rev-vdW-DF2 gives the surface reaction N2(ad) → 2 N(ad) on Ru(0001) with coadsorbed NH (9.8 nm⁻²) (lateral cell area: 1.02 nm²) (remark: not checked against measurements; the layer rearranges into a higher form than its reference, and a lower one may exist) a ΔE_rxn (species adsorbed separately) of 0.41 eV. HSE06 on r²SCAN+rVV10 geometries gives aluminum–cerium co-doped tetragonal HfO2 (P42/nmc), on 6.25% and 3.12% of cation sites respectively, with 1.56% of O sites vacant as compensation (stress-free, Hf29Al2CeO63 SQS supercell, one configuration) (remark: not checked against measurements; the tetragonal cell is distorted, and is tetragonal only on average) a calculated E_gap (counting any defect levels) of 4.00 eV. rev-vdW-DF2 predicts that N2H4* → 2 NH2* on Br-precovered Mo(110) (6.2 Br/nm²) (lateral cell area: 1.12 nm²) (remark: not checked against measurements) has a ΔE_rxn (species adsorbed separately) of -2.57 eV. r²SCAN+rVV10//rev-vdW-DF2 predicts that AlH(CH3)2* → AlH(CH3)* + CH3* on the Al-terminated γ-TiAl (110) surface (remark: this method puts whole depositions too far uphill; the slab's lower magnetic state isn't used) has a ΔE_rxn (species adsorbed separately) of 0.14 eV. r²SCAN on r²SCAN+rVV10 geometries predicts that a free-standing (111) film of 5 cation layers cut from polar orthorhombic (Pca21) HfO2 (polar axis c, with 4 × (O replaced by 2 F) on each face per 45 Å² cell) (remark: not checked against measurements) has a parent-crystal ΔE vs. bulk monoclinic (P21/c) of 61.7 meV per cation and a difference in vacuum energy level, positively poled face minus negatively poled face of -1.38 eV. r²SCAN+rVV10 gives the etch step (*Ge)2SiF2 + HF(g) → (*Ge)SiF3 + *GeH (HF breaking the Si-Ge back bond; once the site has reacted with 1 F2; Ge in place of two of the site's Si neighbours) on Si(100)-(2×1), with one F on each dimer atom (1.18 nm² cell) a silicon-fluorine distance in the transition-state geometry, for the bond that forms of 1.80 angstrom, a germanium-hydrogen distance in the transition-state geometry, for the bond that forms of 1.88 angstrom, a fluorine-hydrogen distance in the transition-state geometry, for the bond that breaks of 1.10 angstrom, a silicon-germanium distance in the transition-state geometry, for the bond that breaks of 2.85 angstrom and a lower-bound estimate of the imaginary harmonic frequency at the transition state of 608 cm^-1. r²SCAN+rVV10 predicts that lanthanum-doped wurtzite Zn0.67Mg0.33O (8.33% of the cation sites) with 4.17% compensating cation vacancies (stress-free, Zn26Mg16La4O48 SQS supercell, one configuration) (remark: this method missed its lab check) has an εxx^∞ (x ⊥ c) of 3.68 and a high-frequency relative permittivity ε∞ along c of 3.77. r2SCAN predicts that an O atom (neighbours Ga at 1.81 Å (which has 3 O), Zn at 1.96 Å (4 O), In at 2.07 Å (5 O); 2.7 Å from the defect) at an O vacancy (charge +1; the missing O was bonded to 2 In, 1 Ga and 1 Zn; nearest metals Zn at 1.7 Å, Ga at 1.9 Å, In at 2.3 Å, In at 2.7 Å and Zn at 3.8 Å) in amorphous InGaZnO4 of low density (5.53 g/cm³) (remark: not checked against measurements; a learned potential made the glass; this form is never the stable one in HSE06) has a contact hyperfine parameter for O-17 of -26.9 MHz, a smallest-magnitude ¹⁷O A-tensor principal component of -13.2 MHz, an intermediate-magnitude principal component of the oxygen-17 hyperfine interaction of -13.5 MHz and a ¹⁷O HFC tensor principal value of greatest magnitude of -53.9 MHz.